Computed values

h-BN [P63/mmc], C on B's site next to Mg on B's site, at the measured lattice, charge -1, spin 1/2, about C1 symmetry, nucleus: B with 3 N at 1.43 to 1.44 Å, 2.47 Å from the atom with the most spin; DD-PBE0 on HSE06 geometries (remark: this charge is never the stable one); isotropic ¹¹B hyperfine coupling a: 1.77 MHz; axial ¹¹B hyperfine coupling b (A∥ = a + 2b): 1.42 MHz; quadrupole coupling eQVzz/h of ¹¹B: 3.56 MHz; net spin on the atom (in its Voronoi cell): 0.026 electrons